First-principles data

r2SCAN+D3(BJ) predicts that C5H4N2O3Se2 (P-1) has an average volume per atom of 11.7 A^3/atom.